amorphous indium gallium zinc oxide (In:Ga:Zn = 3:2:1 in atomic ratio) with interstitial oxygen, at a site where it rests at charge 0 as a peroxide ion, with O bonded to In at 2.35 Å, In at 2.38 Å, In at 2.44 Å, and O bonded to In at 2.13 Å, In at 2.17 Å, In at 2.43 Å by DD-PBE0 (remark: a learned potential made the glass; not checked against measurements, and a related check on crystals missed; a single hole may be bound too weakly; one site in one model) -> charge-state transition level (-1/0) under the CBM 1.41 eV, charge-state transition level (-2/-1) under the CBM 1.43 eV, charge-state transition level (-1/0) referenced to the VBM 1.83 eV, charge-state transition level (-2/-1) referenced to the VBM 1.81 eV
(001) SrO/BaO superlattice in the rock-salt structure, sublayers of 3 and 1 cation planes, respectively, stress-free P4/mmm structure by r2SCAN+rVV10 (remark: not checked against measurements) -> CN_eff(Ba) 5.9, max. Ba displacement from ideal site 0.00 Å, max. O displacement from ideal site 0.11 Å
the 180° domain wall on (100) in polar orthorhombic (Pca21) Hf0.5Zr0.5O2, with the tetragonal pattern kept and the polar layers shifted by half a cell, cations ordered in planes that alternate along a by r2SCAN (remark: not checked against measurements; the cell's two walls may interact) -> domain wall energy per unit area 375.5 mJ/m², domain-wall migration barrier for a one-step shift of the whole wall, with O staying in its cation tetrahedron 8.4 mJ/m²
clean Cu(111), reaction C5H7O2* + NH3 → Hacac + NH2* at a full inhibitor layer of acetylacetone (enol) (bound by Hacac → C5H7O2* + ½ H2; 2.7 per nm²), 1.48 nm² supercell, gas pressure 10 Pa by transition-state theory on r2SCAN+rVV10 (remark: this method missed its lab check on layers' densities and losses; other bonds change too) -> lg(k_rev/s⁻¹), T = 250 °C 12.0, Ea,des of the gaseous product at 250 °C (Arrhenius) 0.53 eV, log₁₀ of the Arrhenius prefactor for desorption of the gaseous reaction product, in s⁻¹, at 250 °C 17.1, log10 of the desorption rate constant of the gaseous product in s⁻¹ at 250 °C 11.9, lg of the reactive collision probability at the surface at 250 °C -6.9
gas-phase reaction Te(OEt)2 + H2O → Te(OH)(OEt) + EtOH by ωB97M-V//PBE0-D3(BJ) (remark: not checked against measurements; the barrier from the reactants' complex may be much higher) -> HTS − ΣH(separated reactants) at 298 K, one step 54.9 kJ/mol, ΔG^‡ at 298 K, 1 bar for one step, referenced to isolated reactants 100 kJ/mol, ΔG^‡ at 500 K, 1 bar for one step, referenced to isolated reactants 132 kJ/mol, ΔG^‡ at 700 K, 1 bar for one step, referenced to isolated reactants 163 kJ/mol
beta-silicon nitride in P63/m, Rh in an interstitial position (Rh_{i}), spin-polarized, total moment 1 μB at charge state +2 and 2 μB at charge state +1 by HSE06 (remark: such values missed their lab check) -> lattice relaxation energy in charge state +2, starting from the relaxed structure of charge state +1 0.90 eV, electron–phonon coupling strength (Huang–Rhys factor) in charge state +2, from the geometry of charge state +1 15, effective vibrational energy ħΩ of the charge +2 state along the +2/+1 configuration coordinate 52 meV, lattice relaxation energy in charge state +1, starting from the relaxed structure of charge state +2 0.98 eV, electron–phonon coupling strength (Huang–Rhys factor) in charge state +1, from the geometry of charge state +2 18, effective vibrational energy ħΩ of the charge +1 state along the +2/+1 configuration coordinate 49 meV
conversion of H2O and Ge(OH)2(SiH3)2 to Ge(OH)3(SiH3) and SiH4 in an aqueous medium, 1 mol dm⁻³ in pure water, undissociated forms, no explicit solvent by ωB97M-V/C-PCM//B3LYP-D4 (remark: checked against only a few measurements) -> reaction free energy at 25 °C -43.0 kJ/mol
the reaction HBr* → Br* + H* on Si/Ti-terminated C54-TiSi2(131) (axes a < b < c) by harmonic transition-state theory on RPBE//rev-vdW-DF2 (remark: the saddle is mainly another motion than the bond's breaking) -> log10 of the site-normalized backward rate constant in s⁻¹ at unit coverages, 300 °C -4.3, log10 of the reactive sticking probability at 300 °C -3.8
layer of atomic F on the W(110) surface, 5.3 at./nm² of F by rev-vdW-DF2 (remark: this method missed its lab check on pure metals) -> mean adsorption energy per F atom (F taken from gaseous HF minus ½ H2, negative if exothermic) -1.29 eV
low-density non-crystalline InGaZnO4 (mass density 5.53 g/cm³), O atom (bonded to 1 In, 1 Ga and 1 Zn; to 1 In, 1 Ga and 2 Zn without the defect; 2.81 Å from the defect) at interstitial H (charge -1; as H on metal; nearest metals Ga at 1.6 Å, In at 2.5 Å, In at 2.5 Å, Zn at 2.6 Å and Ga at 2.6 Å) by LAK on r2SCAN geometries (remark: such values missed their lab check; a learned potential made the glass; usually not the lowest form at this charge) -> ¹⁷O QCC (C_Q) 4.50 MHz
amorphous SiO2 with 4.1×10¹⁴ OH/cm², reaction O-H* + HfCl4 → O-HfCl3* + HCl at a full inhibitor layer of (3-aminopropyl)triethoxysilane (bound by APTES + H* → SiC7H18NO2* + C2H6O; 1.4 per nm²), A = 1.45 nm² per cell by ωB97M-V//r2SCAN+rVV10 (remark: not checked against measurements; from a constrained structure, not a true saddle; one patch of a glass that a learned potential made; the products lie above the transition state; the slab has a lower form) -> transition-state energy relative to the separated reactants -0.89 eV, increase in TS energy caused by the inhibitor, relative to the uninhibited surface, each at its best site -0.17 eV
monoclinic gallium(III) oxide, C-for-O substitution adjacent to H in an interstitial position (C_{O}–H_{i}), charge +3, at a 3-fold site of O, C1 but nearly Cs symmetry, local vibrational mode: the 4th highest of 5 by r2SCAN (remark: its lab check passed, but had no case like this) -> harmonic vibrational frequency 966 cm^-1, ω_harm (¹²C → ¹³C at the defect's C) 942 cm^-1
aluminum antimonide (AlSb), Cr in an interstitial position (Cr_{i}) by DD-RSH-CAM (remark: a lower state may be missing; the guest may have taken a host atom's site; a charge may not be stable; this method missed its lab check) -> lowest thermodynamically stable charge state -1 e
pristine (010) facet of Pnma NiSi (smallest lattice constant b), C atom (bonded to H and 2 C) of intact adsorbed benzene, 0.89 nm⁻² coverage by RPBE ΔSCF on r2SCAN+rVV10 geometries (remark: not checked against measurements; the thin slab distorts; the surface is metastable, as it has a lower form) -> core-level C 1s binding-energy shift (relative to C bonded to H and 2 C in gaseous C6H6, after adding the adsorbate-free surface's work function) -1.67 eV
interstitial La in amorphous TaN, initially placed in the largest voids and relaxed, averaged over sites by r2SCAN (remark: a learned potential made the glass) -> La Bader charge at the local minimum 1.54 e, Bader volume of La at its equilibrium site 17.8 Å^3, local magnetic moment of La in the relaxed position 0.0 μ_B, separation of the lanthanum atom from its closest neighbor in the relaxed state 2.39 Å
Cl* + NH3* → HCl* + NH2* on Si-terminated NiSi2(111) by harmonic transition-state theory on r2SCAN+rVV10//rev-vdW-DF2 (remark: the same calculation in rev-vdW-DF2 missed its lab check on barriers; a lower minimum lies just before the saddle) -> log₁₀(k1/s⁻¹), forward step, per site with θ = 1 for each adsorbed reactant, T = 200 °C 2.7, log₁₀(k1/s⁻¹), forward step, per site with θ = 1 for each adsorbed reactant, T = 300 °C 4.9, log₁₀(k1/s⁻¹), forward step, per site with θ = 1 for each adsorbed reactant, T = 400 °C 6.5
HfO2(-111) (monoclinic, clean surface), surface Hf atom (bonded to 6 O, and to Xe of the adsorbate; 1.2 Å below the adsorbate-free surface's top heavy atom) beside reacted XeF2 (split into Xe (on Hf) and 2 × F (on Hf)), 0.76 nm⁻² coverage by PBEsol ΔSCF on r2SCAN+rVV10 geometries (remark: its lab check passed, but had no case like this; its calibration, in a metal, may not carry over; other products may be lower; less sure for a transition metal in a compound) -> Hf 4f7/2 core-level binding energy (CLBE, from the surface's pre-adsorption vacuum level, aligned to one measured peak) 21.42 eV
tantalum disilicide (TaSi2) in P6222, W diffusion via vacancies, replacing tantalum, paired with a vacancy on the Ta sublattice, rich limits from elemental solids or vacancy formation energy falling to zero, secondary compounds ignored by optB86b-vdW on r2SCAN geometries (remark: the same calculation in r2SCAN missed its lab check; a lower path may be missing; diffusion in real samples may be far faster) -> activation energy of diffusion with equilibrium vacancies, Ta-rich 8.52 eV, activation energy of diffusion with equilibrium vacancies, Si-rich 7.15 eV
gas-phase protolysis Ir(EtCp)(cod) + HCl → Ir(cod)Cl + EtCpH, EtCpH: 1-ethylcyclopentadiene, cod: 1,5-cyclooctadiene by transition-state theory with Eckart tunneling on ωB97M-V//ωB97X-D3(BJ) (remark: this method missed its lab check on rates) -> log10 of the high-pressure-limit rate constant (cm³ molecule⁻¹ s⁻¹) at 100 °C -28.3, log10 of the high-pressure-limit rate constant (cm³ molecule⁻¹ s⁻¹) at 200 °C -25.2, log10 of the high-pressure-limit rate constant (cm³ molecule⁻¹ s⁻¹) at 300 °C -23.1, log10 of the high-pressure-limit rate constant (cm³ molecule⁻¹ s⁻¹) at 400 °C -21.7
alpha-aluminum oxide, Sb-for-Al substitution (Sb_{Al}), spin-polarized, total moment 0 μB at charge state 0 and 1 μB at charge state -1 by HISS + one-dimensional multiphonon theory with HSE06 coupling (remark: such values missed their lab check badly, and real capture can be far faster) -> direct non-radiative multiphonon capture cross-section for electrons at room temperature, defect initially in charge state 0 1.8e-15 cm²
Si(100)-(2×1), with one OH and one H on each dimer, and every OH on the same side of the row, C atom (in C5H8O2; bonded to 2 C and O) of reacted acetylacetone (enol) (inserted into a surface Si-Si bond), coverage 0.85 per nm² by HSE06 ΔSCF on r2SCAN+rVV10 geometries (remark: not checked against measurements; other products may be lower) -> C 1s core-level binding energy shift ΔEB referenced to C bonded to O and 2 C in the free Hacac molecule (1.31, 1.38 and 1.49 Å from its heavy neighbors) -2.29 eV
N3Ta4 in I4/mmm, W-for-Ta substitution (W_{Ta}), ordered phase, most stable inequivalent site, chemical-potential limits set by the elemental phases or by vacancies forming spontaneously, no other compounds considered by r2SCAN (remark: not checked against measurements) -> W impurity formation energy in the Ta-rich limit, referenced to bulk W 1.13 eV, W impurity formation energy in the N-rich limit, referenced to bulk W 0.85 eV
gas-phase dissociative ionization e⁻ + SiCl(NMe2)2 → Si(NMe2)2 + Cl⁺ + 2 e⁻ by B2GP-PLYP-D3(BJ)//ωB97X-D3(BJ) (remark: not checked against measurements) -> thermochemical reaction threshold ΔE(0 K) 15.78 eV
N occupying the oxygen site in amorphous 4:1:1 In-Ga-Zn oxide, O site, original bond lengths 2.02 Å (Zn) and 2.16, 2.16, 2.39 Å (In), Fermi energy at the CBM, relative to ½N2 and ½O2 by HISS (remark: a learned potential made the glass; not checked against measurements, and a related check on crystals missed; a single hole may be bound too weakly; one site in one model) -> formation energy in charge state 0 4.82 eV
H-transfer step from adsorbed CH3CH(CH3)CH2CH(CH3)CH3 to the Ru(10-11) surface, CH3CH(CH3)CH2CH(CH3)CH3* → CH3CH(CH3)CH2C(CH3)CH3* + H* by optB88-vdW//rev-vdW-DF2 (remark: the same calculation in rev-vdW-DF2 missed its lab check) -> Ea from the adsorbed reactant 0.74 eV, transition-state energy referenced to the vapor-phase reactant -0.15 eV
neutral Kr atom interacting with a neutral Rh atom in vacuum, lowest-lying electronic state obtained by scalar-relativistic r2SCAN -> ΔE from the lowest to the next-lowest electronic configuration found at R = 1.5 Å 0.67 eV, ΔE from the lowest to the next-lowest electronic configuration found at R = 1.6 Å 0.34 eV, ΔE from the lowest to the next-lowest electronic configuration found at R = 1.8 Å 0.19 eV, ΔE from the lowest to the next-lowest electronic configuration found at R = 2 Å 0.36 eV, ΔE from the lowest to the next-lowest electronic configuration found at R = 2.2 Å 0.33 eV, ΔE from the lowest to the next-lowest electronic configuration found at R = 2.6 Å 0.04 eV
iridium monosilicide (IrSi) in Pnma, O atoms dispersed at random in the lattice interstices, concentration of 12.0 per 100 host sites by PBEsol (remark: part may come from the host's own distortion; a cell changed shape, which a film might not allow) -> root-mean-square displacement of atoms from their ideal lattice positions 0.30 Å, largest principal strain against the perfect crystal at equal volume (in any cell, uncertain by up to 2 points) 3.8 %, mean coordination number (CN) of an interstitial with Si atoms 1.4, mean coordination number (CN) of an interstitial with Ir atoms 2.9
nickel monoaluminide (NiAl) in Pm-3m, Mn_Al at the (110) APB, R = 1/2[1-11], after in-plane sliding away from the ideal structure by r2SCAN -> net atomic charge of Mn from Bader analysis, site nearest the fault plane 0.48 e, dNN(Mn), site closest to fault plane 2.508 Å, net atomic charge of Mn from Bader analysis, far from the fault 0.60 e, distance between Mn and its closest neighboring atom, far from the fault 2.515 Å, relaxation volume Ω_rel in the bulk-like region distant from the fault 1.2 Å^3
h-BN in P63/mmc, interstitial Mn by r2SCAN+rVV10 -> closest manganese–nitrogen distance, charge state +2 2.31 Å, closest manganese–nitrogen distance, charge state +1 2.31 Å, closest manganese–boron distance, charge state 0 2.27 Å, closest manganese–nitrogen distance, charge state -1 2.00 Å
amorphous TiO2 with 4.1×10¹⁴ OH/cm², reaction O-H* + Hf(NMe2)4 → O-Hf(NMe2)3* + HNMe2 (Hf(NMe2)4 = tetrakis(dimethylamido)hafnium) at a full inhibitor layer of ethanol (bound by EtOH + OH* → C2H5O* + H2O; 4.1 per nm²), less one molecule per cell,, A = 1.46 nm² per cell by rev-vdW-DF2//r2SCAN+rVV10 (remark: not checked against measurements; one patch of a glass that a learned potential made) -> transition-state energy relative to the separated reactants -0.13 eV, ΔE‡ (from the adsorbed state) 1.21 eV, increase in TS energy caused by the inhibitor, relative to the uninhibited surface, each at its best site 1.63 eV, reaction energy before product desorption, relative to the separated reactants -1.83 eV, net reaction energy with reactants and products at infinite separation -1.30 eV
magnesium oxide (MgO), Cl in an interstitial position (Cl_{i}) by HSE06 (remark: the guest may have taken a host atom's site) -> closest chlorine–magnesium distance, charge state +1 2.32 Å
V_O near the SiO2/4H-SiC interface, polar (0001) and (000-1) faces, 3.1 Å into the amorphous SiO2 from interface 1, the Si face, (0001), of 4H-SiC against SiO2, total charge 0, reaction: Si-Si + H2O → Si-OH + H-Si by HISS (remark: one path at one site in one model; not checked against measurements) -> reaction energy -0.94 eV